With LC-ωPBE-D3(BJ)/SMD//B3LYP-D4 with no outer waters, we obtain for the aqueous conversion of [Cu(NO3)(H2O)5]⁺ (octahedral, doublet, ligand bound by 1 O) to [Cu(NO3)(H2O)4]⁺ (square pyramidal, doublet, ligand bound by 1 O) (balanced by liquid water; ligand, in any protonation state: nitrate) (remark: not checked against measurements) a standard-state Gibbs free energy change (25 °C) of -2.4 kJ mol⁻¹.
Calculations on a Ta substitutional on Ge (Ta_Ge) in zincblende GeSi (F-43m) (ordered model, charge -1, 2 unpaired electrons, no free-carrier scattering) with HSE06 (partly with r2SCAN force constants) + T-matrix and Boltzmann transport (remark: the same calculation in r2SCAN missed its lab check on dopants that give free carriers; leaves out scattering by the defect's spin or reorientation; from a small supercell, whose images affect the defect strongly; the real, disordered material conducts heat much less well) yield a phononic thermal conductivity at room temperature with 1 × 10¹⁷ defects per cubic centimeter of 131 W/(m·K), a lattice component of the thermal conductivity at room temperature with 1 × 10¹⁸ defects per cm³ of 120 W/(m·K), a phonon thermal conductivity at room temperature and a defect density of 1 × 10¹⁹ cm⁻³ of 85.4 W/(m·K), a k_ph (300 K, defect conc. 1e20 cm⁻³) of 39.3 W/(m·K) and a lattice thermal conductivity at room temperature for a defect concentration of 1 × 10²¹ cm⁻³ of 13.4 W/(m·K).
Calculations on the reaction Ru(PhEt)(Et-chd) → Ru(PhEt)* + Et-chd* (Ru(PhEt)(Et-chd) = (1-ethyl-1,4-cyclohexadiene)(ethylbenzene)ruthenium) at a full inhibitor layer of aniline (bound by aniline → C6H6N* + ½ H2; 4.5 per nm²) on TiN(100) (clean surface) (1.78 nm² cell, gas at 10 Pa) with transition-state theory on optB88-vdW//r2SCAN+rVV10 (remark: not checked against measurements; a structure isn't fully relaxed; a surface atom is drawn up, over an unknown barrier; from a constrained structure, not a true saddle; its electronic state is in doubt; with estimated vibrations) yield an E_a(from adsorbed state, 250 °C) in the Arrhenius rate law of 6.01 eV, a log10[k(250 °C)/s⁻¹] for the adsorbed precursor state reacting of -44.0 and a log10 of the reactive uptake coefficient at 250 °C of -56.8.
With CCSD(T)//ωB97X-D3(BJ), we obtain for the gas-phase dissociation BEt → B + C2H5 (remark: not checked against measurements) a BDE at 0 K of 3.69 eV.
With r2SCAN ΔSCF on r2SCAN+rVV10 geometries, we obtain for a surface Co atom (bonded to H and 9 Co; level with the adsorbate-free surface's top heavy atom; one of 2 alike) beside reacted SiHCl3 (split into Cl2Si (on Co), H (on Co) and Cl (on Co)) on bare Co(0001) (coverage 1.19 per nm²) (remark: its lab check passed, but had no case like this; other products may be lower; about the mean of a spin-split line) a Co 2p3/2 CLS relative to the substrate component of -0.09 eV, a Co 2p3/2 core-level shift excluding final-state screening, relative to the same line of the substrate of -0.08 eV and a Co 2p3/2 core-level shift from the substrate line (final-state part only) of -0.01 eV.
Calculations on a vacancy on Ga's site in zinc-blende GaP (F-43m) (charge -3, no free-carrier scattering, 1e20 defects/cm³, 300 K, relaxation-time approximation) with HSE06 (partly with r2SCAN force constants) + T-matrix and Boltzmann transport (remark: the same calculation in r2SCAN missed its lab check on dopants that give free carriers; the defect's scattering is probably a little low; the change in the bonds probably reaches beyond the atoms calculated; from a small supercell, whose images affect the defect strongly; a lower structure may have been missed; this charge state may not be the stable one) yield a cut-off frequency below which phonon modes account for 50% of the lattice heat conduction of 1.3 THz and a phonon MFP at 50% thermal conductivity accumulation of 520 nm.
With HSE06 (partly with r2SCAN force constants) + T-matrix and Boltzmann transport, we obtain for Ti on Al's site in zinc-blende AlP (F-43m) (charge +1, no free-carrier scattering, 1e20 defects/cm³) (remark: the same calculation in r2SCAN missed its lab check on dopants that give free carriers; the defect's scattering is probably a little low) a mean defect scattering rate of 1 THz phonons of 0.17 ns⁻¹, a mean defect scattering rate of 1.5 THz phonons of 0.99 ns⁻¹, a mean defect scattering rate of 2 THz phonons of 3.7 ns⁻¹, a mean defect scattering rate of 3 THz phonons of 51 ns⁻¹, a mean defect scattering rate of 4 THz phonons of 93 ns⁻¹ and a mean defect scattering rate of 6 THz phonons of 63 ns⁻¹.
With HSE06 on r2SCAN geometries, we obtain for an In atom (bonded to 4 O; 3.91 Å from the defect) at interstitial H (charge -1; as H on metal; nearest metals In at 1.8 Å, In at 2.2 Å, Ga at 2.9 Å, In at 3.0 Å and Zn at 3.7 Å) in amorphous indium gallium zinc oxide with an atomic ratio of In:Ga:Zn = 3:1:1 (remark: such values missed their lab check, which had only other elements; a learned potential made the glass; usually not the lowest form at this charge; includes a lasting rearrangement of the glass) a nuclear quadrupole interaction constant C_Q(¹¹⁵In) of 223 MHz.
With LAK on r2SCAN geometries, we obtain for an O atom (bonded to 1 In and 3 Zn; 2.46 Å from the defect) at an O vacancy holding two H (charge 0; as two H on metals; the missing O was bonded to 3 In and 1 Zn; nearest metals In at 2.1 Å, Zn at 2.1 Å, In at 2.2 Å, In at 2.6 Å and Zn at 2.9 Å) in indium zinc oxide (amorphous, 1 In per 3 Zn) (remark: such values missed their lab check; a learned potential made the glass) a ¹⁷O quadrupole coupling C_Q (eQV_zz/h) of 1.65 MHz.
Calculations on adsorbed cyclo[C(CHCH3)CHCHCHCH] on the Si-terminated NiSi2(111) surface with RPBE//rev-vdW-DF2 (remark: the same calculation in rev-vdW-DF2 missed its lab check on binding energies) yield a ΔG of adsorption at 200 °C and a pressure of 10 Pa, harmonic adsorbate model of 0.59 eV, a ΔG of adsorption at 300 °C and a pressure of 10 Pa, harmonic adsorbate model of 0.89 eV and a ΔG of adsorption at 400 °C and a pressure of 10 Pa, harmonic adsorbate model of 1.19 eV.
Calculations on the combined attack of HF and H3O⁺ on a GeCl(OH)2-OGeH3 cluster representing GeO2 with Ge–O bond rupture in aqueous medium (3 further explicit waters, etchant at 1 mol/L, its parts already together, associative path) with ωB97M-V/SMD//B3LYP-D4 (remark: this method missed its lab check) yield a relative Gibbs energy of the pre-reactive complex (25 °C, separated reactants as zero) of 26.5 kJ mol⁻¹, a G_rel of the Ge–F bond-forming, H-transfer transition state TS1 (25 °C, zero at separated reactants) of 37.6 kJ mol⁻¹, a G_rel of the 1st intermediate (adduct, T = 25 °C, referenced to separated reactants) of 20.5 kJ mol⁻¹, a second-intermediate free energy referenced to the free reactants (adduct, 25 °C) of -1.8 kJ mol⁻¹, a relative Gibbs energy of TS3 (Ge-O scission, 25 °C, separated reactants = 0) of 24.0 kJ mol⁻¹ and a Gibbs free energy change from the separated reactants to the product complex at 25 °C of 13.8 kJ mol⁻¹.
With r2SCAN-D4//ωB97X-D3(BJ), we obtain for gaseous SiEt(NMe2) (name: (dimethylamido)(ethyl)silicon) (remark: not checked against measurements; more diffuse functions might bind the anion more; the ion is at best metastable) an EA_adiab of 0.11 eV and a vertical detachment energy of the anion of 0.43 eV.
Calculations on the reaction Ru(dmpd)2 → Ru(dmpd)* + dmpd* (Ru(dmpd)2 = bis(2,4-dimethylpentadienyl)ruthenium) on amorphous HfO2 with 6.7 OH/nm² (1.19 nm² cell, gas at 10 Pa) with transition-state theory on ωB97M-V//r2SCAN+rVV10 (remark: r2SCAN+rVV10 missed its lab check on sticking probabilities; a lower path may exist; crowded by its periodic images; one patch of a glass that a learned potential made; other bonds change too; the product can fall back, so it assumes a further step that takes 1 s; the saddle may be that of another motion; with estimated vibrations) yield a log10 of the net rate per site in s⁻¹ at 150 °C, for this reaction in the absence of competing ones of -31.3, a log10 of the net rate per site in s⁻¹ at 250 °C, for this reaction in the absence of competing ones of -25.5, a log10 of the net rate per site in s⁻¹ at 350 °C, for this reaction in the absence of competing ones of -22.9 and a log10 of the net rate per site in s⁻¹ at 450 °C, for this reaction in the absence of competing ones of -21.8.
With DD-PBE0 on HSE06 geometries, we obtain for the Zn-F pair (Zn_Si–F_i) in diamond cubic Si (Fd-3m) (charge +1, spin 1, about Cs symmetry, nucleus: Si with 4 Si at 2.36 to 2.37 Å, 3.69 Å from the atom with the most spin, mean of 6 alike) (remark: the ground state is unsure; not fully relaxed; sensitive to the k-mesh; the isotropic part lacks core polarization) a ²⁹Si isotropic hf coupling (A_xx + A_yy + A_zz)/3 of -3.30 MHz and an axial spin-dipolar term b of the ²⁹Si A-tensor (A∥ = a_iso + 2b) of -1.83 MHz.
With optB88-vdW//r2SCAN+rVV10, we obtain for the reaction [C4H7O2]* + Hf(NMe2)4 → NMe2* + [C4H7O2]Hf(NMe2)3 (Hf(NMe2)4 = tetrakis(dimethylamido)hafnium) at a full inhibitor layer of butanoic acid (bound by nPrCOOH + OH* → C4H7O2* + H2O; 3.4 per nm²), less one molecule per cell, on amorphous SiO2 with 4.1 OH/nm² (1.45 nm² cell) (remark: not checked against measurements; one patch of a glass that a learned potential made; the slab has a lower form) an overall reaction energy, separated reactants to separated products of -0.28 eV.
With r2SCAN+rVV10, we obtain for a stack of MoS2, MoS2 and WS2 (bottom to top) in AbA BcB CbC stacking (sites lettered from the bottom, anions in capitals, strained to a common lattice) (remark: not checked against measurements) a unit-cell parameter of 3.172 angstrom, a biaxial strain Δa/a_0 of the MoS2 sheet of 0.02 %, a biaxial strain Δa/a_0 of the WS2 sheet of -0.04 %, an E_b per interface of 22.13 meV/Å^2, a potential step ΔV (upper minus lower vacuum) of -24.3 mV and a P_2D (out of plane, positive upward) of -0.215 pC/m.
With r2SCAN+rVV10, we obtain for a free-standing (110) film of 8 cation layers cut from monoclinic (P21/c) ZrO2 (with 1 HF taken up on each face per 39 Å² cell) (remark: not checked against measurements) a mean interplanar spacing of cation planes 1 and 2 over both film surfaces, indexed from each surface inwards of 1.405 angstrom, a mean interplanar spacing of cation planes 2 and 3 over both film surfaces, indexed from each surface inwards of 2.191 angstrom, a mean interplanar spacing of cation planes 3 and 4 over both film surfaces, indexed from each surface inwards of 1.488 angstrom and a mean interplanar spacing of cation planes 4 and 5 over both film surfaces, indexed from each surface inwards of 2.149 angstrom.
Calculations on a surface Rh atom (bonded to 9 Rh, and to Cl of the adsorbate; 0.1 Å above the adsorbate-free surface's top heavy atom; one of 7 alike) beside the adsorbed product of the step MoCl5 → MoCl4* + Cl* on bare Rh(111) (coverage 1.01 per nm²) with r2SCAN ΔSCF on r2SCAN+rVV10 geometries (remark: its lab check passed, but had no case like this; the product may have lower forms) yield a Rh 3d5/2 core-level binding energy relative to E_F (calibrated against one experimental peak) of 306.86 eV, a Rh 3d5/2 CLS relative to the substrate component of -0.36 eV, a Rh 3d5/2 core-level shift excluding final-state screening, relative to the same line of the substrate of -0.42 eV and a Rh 3d5/2 core-level shift from the substrate line (final-state part only) of 0.06 eV.
With r2SCAN+rVV10 on rev-vdW-DF2 geometries, we obtain for an ordered monolayer of the alkyne C20H38 (R-C≡CH → RCC* + ½ H2, R = octadecyl) on clean Au(111) (4.58 molecules per nm², 1 per cell) (remark: not checked against measurements; without the herringbone reconstruction) a monolayer formation energy per molecule from the uncoated substrate and the vapor (negative values favorable) of -1.38 eV and a work function of the surface without the monolayer of 5.25 eV.
With rev-vdW-DF2, we obtain for the band of the Ge-O stretch of O bonded to Ge and Hf (mixed with the Hf-O stretch of O bonded to Ge and Hf; one mode per cell) at the reacting site after the step O-H* + HfCl4 → O-HfCl3* + HCl on Ge(100)-(2×1) surface made up of H–Ge–Ge–OH dimers with all OH groups on one side of the row (1.3 nm² cell) (remark: not checked against measurements; the product may have lower forms) an out-of-plane IR intensity per cell of 1.6 km/mol.
Calculations on an O atom (neighbours Zn at 1.91 Å (which has 4 O), In at 2.14 Å (6 O), In at 2.18 Å (5 O), In at 2.25 Å (6 O)) in amorphous indium gallium zinc oxide with an atomic ratio of In:Ga:Zn = 2:2:1 (defect-free, quenched sample 1, 1 eV broadening, energy scale calibrated to ZnO's measured peak) with LAK with a full core hole on r2SCAN geometries (remark: such values missed their lab check; a learned potential made the glass) yield an oxygen K-edge XAS onset (0.25 Mb cross-section threshold) of 531.66 eV, a normalized first moment of the O K-edge XAS spectrum over 528–548 eV of 538.66 eV, a location of the 1st of 3 maxima in the O K-edge absorption cross-section of 533.7 eV, an E_peak (O K-edge XAS, 2nd of 3 peaks) of 538.5 eV and an O K-edge XAS peak energy E_peak (3rd of 3) of 544.9 eV.
Calculations on the third intermediate in the aqueous cleavage of the Ge-O bond of GeF3-OSiH3 (a cluster model of SiGe's oxide) by OH⁻ (3 further explicit waters, etchant at 1 mol/L, associative path; at this point: adduct) with ωB97M-V/SMD//B3LYP-D4 yield a WBI(Ge–O_leaving) of 0.33, a net atomic charge of the germanium centre from intrinsic atomic orbitals of 1.79 e and an IAO charge q(O) of the leaving atom of -0.84 e.
With HSE, we obtain for Y,Ti-codoped t-Hf0.5Zr0.5O2 (P42/nmc) with 6.25% Y and 3.12% Ti on the cation sublattice and 1.56% of O sites vacant for charge compensation (stress-free, one quasi-random Zr15Hf14Y2TiO63 cell) (remark: not checked against measurements) a minimum pseudocubic lattice parameter of 5.084 angstrom, an intermediate pseudocubic lattice constant of 5.085 angstrom and a largest pseudocubic lattice parameter of 5.163 angstrom.
With r2SCAN+rVV10, we obtain for Si-substituted Pbca Hf0.5Zr0.5O2 (antipolar orthorhombic), Si/(all cations) = 6.25% (clamped to the polar phase's (001) plane at +2% biaxial strain, in its own lowest orientation, one quasi-random Hf15Zr15Si2O64 cell) (remark: not checked against measurements) a minimum pseudocubic lattice parameter of 4.916 angstrom, an intermediate pseudocubic lattice constant of 5.123 angstrom and a largest pseudocubic lattice parameter of 5.400 angstrom.
Calculations on a regular O atom near the interface of amorphous Al2O3 on ZnO(11-20) (2.3 Å into the amorphous Al2O3 from interface 2, total charge +1, reaction: O-H → H on another O, sought towards the channel's middle) with HISS (remark: one path at one site in one model; an end point may not be fully relaxed; not checked against measurements) yield an E_a,fwd of 0.46 eV, a reverse barrier of 0.56 eV and a reaction energy of -0.10 eV.
Calculations on K on Si's site in 3C-SiC (F-43m) (charge +1, 2 unpaired electrons, no free-carrier scattering, 1e20 defects/cm³) with PBEsol (partly with r2SCAN force constants) + T-matrix and Boltzmann transport (remark: the same calculation in r2SCAN missed its lab check on dopants that give free carriers; the defect's scattering is probably a little low; leaves out scattering by the defect's spin or reorientation; may not be converged in the phonon mesh) yield a relative lowering of the 300 K lattice thermal conductivity of 65 % and an increase in inverse thermal conductivity at room temperature of 3.8 m K/kW.
Calculations on (001)-oriented polar orthorhombic Hf0.5Zr0.5O2 (space group Pca2_1) between short-circuited (110)-oriented tungsten electrodes (8 cation planes thick, ordered alloy, bcc W strained to fit the film, abrupt single-domain model, polarization counted from cubic fluorite, with 1/2 O removed for each outermost cation at its top interface, polarized away from the top interface, planes counted from the interface that the polarization points away from) with r2SCAN+rVV10 (remark: not checked against measurements) yield a local density of states at the Fermi energy in cation plane 7 of 0.0081 per eV per cation and a local density of states at the Fermi energy in cation plane 8 of 0.21 per eV per cation.
Calculations on the reaction SiI3CH2CHCH2* → SiI2CH2CHCH2* + I* on Ni-terminated δ-Ni2Si(100) (axes b < a < c) with RPBE//rev-vdW-DF2 (remark: not checked against measurements) yield a ΔE_r (each adsorbed species calculated separately) of -1.99 eV.
Calculations on the reaction Si-O + HCl → Si-Cl + H-O of one molecule with one Si-O bond in amorphous silicon oxyfluoride (SiOF) whose F atomic fraction is 7% (represented by Si36F8O68) (at one 1.59 Å bond picked as typical, with the attacked Si bonded to 1 F and 3 O, and the leaving O to 2 Si at an angle of 153° to the bond) with r2SCAN+rVV10 (remark: the glass is a bond-switching model; rough, as the saddle's unstable mode wasn't resolved; the attacked bond doesn't fully break) yield a ΔE_ZPE at the TS (vs. free gas + empty glass) of 0.11 eV.
With r²SCAN, we obtain for an O atom (bonded to 2 In and 1 Ga; 3.86 Å from the defect) at interstitial H (charge +1; as a hydroxyl; nearest metals In at 2.4 Å, In at 2.8 Å, In at 2.8 Å, In at 2.9 Å and Ga at 3.0 Å) in amorphous indium gallium zinc oxide with an atomic ratio of In:Ga:Zn = 4:1:1 (remark: not checked against measurements; a learned potential made the glass; without the cell's charged background, about 0.2 eV higher per unit of positive charge; with the core hole its sign may differ) an O 1s binding energy shift in the initial-state approximation, relative to the O mean in the pristine film of -0.09 eV and an O 1s binding energy shift in the initial-state approximation, relative to the same atom without the defect of -0.05 eV.
With B2GP-PLYP-D3(BJ)//ωB97X-D3(BJ), we obtain for gas-phase NClBr fragmenting into NBr and atomic chlorine (remark: not checked against measurements) a BDE at 0 K of 1.98 eV.
Calculations on a W substitutional on Li (W_Li) in ferroelectric NbLiO3 (R3c) with DD-RSH-CAM yield a highest stable charge q of 5 e and a minimum stable charge state of -1 e.